Calculated properties

Task: estimate the optB88-vdW//rev-vdW-DF2 result for the reaction H2* → 2 H* on Mo(110) precovered with 1.1 C6H6 per nm² (1.75 nm² cell) (remark: the same calculation in rev-vdW-DF2 missed its lab check on clean surfaces' barriers).
Answer: activation barrier from the adsorbed reactant 0.10 eV, reverse activation barrier from the separately adsorbed products 1.14 eV and energy of the transition state relative to the gas-phase reactant -0.25 eV

Q: What does optB88-vdW//rev-vdW-DF2 give for SiI$_{2}$OC(CH$_{3}$)(CHC(CH$_{3}$)(O))_ads → acac_ads + SiI$_{2}$_ads on IrSi(011) (Si termination, b < a < c) (acac: acetylacetonate) (remark: the same calculation in rev-vdW-DF2 missed its lab check)?
A: The activation barrier from the adsorbed reactant is 1.16 eV.

Task: estimate the RPBE//rev-vdW-DF2 result for the reaction CN* → C* + N* on N/Ti-terminated TiN(100) (remark: a much lower path may exist).
Answer: activation barrier from the adsorbed reactant 3.77 eV

Q: What does r2SCAN+rVV10//rev-vdW-DF2 give for the dissociation of adsorbed TaNI into adsorbed TaI and adsorbed N on the N-terminated (10$\bar{1}$1) surface of ε-TaN (remark: the same calculation in rev-vdW-DF2 missed its lab check; the saddle has no imaginary mode on a rigid slab)?
A: The activation barrier from the adsorbed reactant is 1.54 eV.

Task: estimate the rev-vdW-DF2 result for the reaction SiClI3* → SiClI2* + I* on Si-terminated NiSi2(111) (remark: this method missed its lab check).
Answer: activation barrier from the adsorbed reactant 0.28 eV and energy of the transition state relative to the gas-phase reactant -0.43 eV

Q: What does RPBE//rev-vdW-DF2 give for the reaction Mo(N(CH3)2)3(NH)* → Mo(N(CH3)2)3* + NH* on Mo/N-terminated β-Mo2N(001)?
A: The activation barrier from the adsorbed reactant is 0.96 eV.

Task: estimate the r2SCAN+rVV10//rev-vdW-DF2 result for the reaction CH3CH2CHCH2* → CH3CHCHCH2* + H* on Ru(10-11) (remark: the same calculation in rev-vdW-DF2 missed its lab check).
Answer: activation barrier from the adsorbed reactant 0.13 eV and energy of the transition state relative to the gas-phase reactant -1.93 eV

Q: What does RPBE//rev-vdW-DF2 give for the formation of Al(N(CH$_{3}$)$_{2}$)* and CH$_{3}$O* from Al(N(CH$_{3}$)$_{2}$)(CH$_{3}$O)* on the Al$_{3}$Ta(110) surface terminated by aluminum?
A: The activation barrier from the adsorbed reactant is 0.69 eV.

Q: What does r2SCAN+rVV10//rev-vdW-DF2 give for WCl$_{4}$* dissociation to WCl$_{3}$* + Cl* at the (110) surface of tungsten (remark: the same calculation in rev-vdW-DF2 missed its lab check; further bonds break past the saddle)?
A: The activation barrier from the adsorbed reactant is 0.00 eV.

Task: estimate the RPBE//rev-vdW-DF2 result for the dissociation of adsorbed cyclo[CH(SiCl)CHCHCHCH] into adsorbed Cp and SiCl on the Si-terminated TiSi(210) surface (lattice parameters b < c < a) (remark: the saddle has no imaginary mode on a rigid slab).
Answer: activation barrier from the adsorbed reactant 0.63 eV

Task: estimate the rev-vdW-DF2 result for the reaction C2* → 2 C* on Si-terminated HfSi(210) (axes b < c < a) (remark: this method missed its lab check; the saddle has no imaginary mode on a rigid slab; the surface itself rearranges).
Answer: activation barrier from the adsorbed reactant 1.67 eV

Task: estimate the rev-vdW-DF2 result for RuCl₂(CO)* dissociation to RuCl(CO)* + Cl* over the Ru/Si-terminated CsCl-type RuSi(110) slab (remark: this method missed its lab check; the saddle has no imaginary mode on a rigid slab).
Answer: activation barrier from the adsorbed reactant 0.23 eV

Task: estimate the RPBE//rev-vdW-DF2 result for the reaction C2H2* → 2 CH* on Rh(111) precovered with 15.9 Zn per nm² (1.01 nm² cell) (remark: the saddle has no imaginary mode on a rigid slab).
Answer: activation barrier from the adsorbed reactant 2.41 eV, reverse activation barrier from the separately adsorbed products 0.35 eV and energy of the transition state relative to the gas-phase reactant 2.45 eV

Task: estimate the optB88-vdW//rev-vdW-DF2 result for the reaction Rh(acac)(CO)* → Rh(acac)* + CO* on Si-terminated MnP-type RhSi(011) (axes b < a < c) (acac: acetylacetonate) (remark: the same calculation in rev-vdW-DF2 missed its lab check).
Answer: activation barrier from the adsorbed reactant 0.95 eV

Q: What does RPBE//rev-vdW-DF2 give for the surface step cyclo[CH(SiCl$_{3}$)CHCHCHCH]* → cyclo[CH(SiCl$_{2}$)CHCHCHCH]* + Cl* on the Ni-terminated δ-Ni$_{2}$Si(100) surface, axes b < a < c (remark: the barrier may be too low, as DFT didn't follow the whole path)?
A: The activation barrier from the adsorbed reactant is 1.76 eV and the energy of the transition state relative to the gas-phase reactant is 0.95 eV.

Task: estimate the optB88-vdW//rev-vdW-DF2 result for COOH* dissociation to CO$_{2}$* + H* at the (111) surface of platinum (remark: the same calculation in rev-vdW-DF2 missed its lab check).
Answer: activation barrier from the adsorbed reactant 0.71 eV

Q: What does r2SCAN+rVV10//rev-vdW-DF2 give for the reaction Al(CH3)(Cp)* → Al(Cp)* + CH3* on Al/Co-terminated CoAl(110) (remark: the same calculation in rev-vdW-DF2 missed its lab check; the slab's lower magnetic state isn't used)?
A: The activation barrier from the adsorbed reactant is 1.09 eV.

Q: What does optB88-vdW//rev-vdW-DF2 give for the reaction CH3CH* → CH3* + CH* on Ir(211) (remark: the same calculation in rev-vdW-DF2 missed its lab check)?
A: The activation barrier from the adsorbed reactant is 1.02 eV.

Q: What does optB88-vdW//rev-vdW-DF2 give for the reaction HCO* → CO* + H* on Si-terminated TaSi2(10-12) (remark: the same calculation in rev-vdW-DF2 missed its lab check; the surface itself rearranges)?
A: The activation barrier from the adsorbed reactant is 0.86 eV.

Q: What does RPBE//rev-vdW-DF2 give for splitting of chemisorbed SiIOH into adsorbed SiOH and an iodine adatom on Si-terminated Mo$_{3}$Si(110)?
A: The activation barrier from the adsorbed reactant is 0.17 eV.

Task: estimate the optB88-vdW//rev-vdW-DF2 result for *Ni(CO) → *Ni + *CO on Ni(111) (remark: the same calculation in rev-vdW-DF2 missed its lab check; the saddle has no imaginary mode on a rigid slab).
Answer: activation barrier from the adsorbed reactant 0.06 eV

Q: What does optB88-vdW//rev-vdW-DF2 give for the decomposition of chemisorbed or physisorbed SiClI to surface-bound SiCl and I on Ni/Si-terminated NiSi(111) (remark: the same calculation in rev-vdW-DF2 missed its lab check; the surface itself rearranges; a bond is so stretched that an adsorbate may be little more than its pieces; the saddle has no imaginary mode on a rigid slab; the barrier may be too low, as DFT didn't follow the whole path)?
A: The activation barrier from the adsorbed reactant is 0.04 eV.

Task: estimate the rev-vdW-DF2 result for the conversion of Al(N(CH$_{3}$)$_{2}$)F(ad) to AlF(ad) + N(CH$_{3}$)$_{2}$(ad) on the mixed Al/Rh termination of RhAl(110) (remark: this method missed its lab check).
Answer: activation barrier from the adsorbed reactant 0.65 eV

Q: What does rev-vdW-DF2 give for the dissociation of adsorbed SiH into adsorbed H and adsorbed Si on the Si-terminated CoSi$_{2}$(111) surface (remark: this method missed its lab check)?
A: The activation barrier from the adsorbed reactant is 0.89 eV.